First-principles data

Compound & Space group & Theory & Result \\
\hline
Cu3Sn (10-10) surface & P6_3/mmc & RPBE & energy of hydrogen adsorption with the revised Perdew–Burke–Ernzerhof (RPBE) functional -0.12 eV \\
Cr3TiTe8 (0001) surface & R-3m & RPBE & energy of hydrogen adsorption with the revised Perdew–Burke–Ernzerhof (RPBE) functional 0.74 eV; energy of chlorine adsorption with the revised Perdew–Burke–Ernzerhof (RPBE) functional 0.45 eV; RPBE adsorption energy of H relative to that of Cl 0.28 eV \\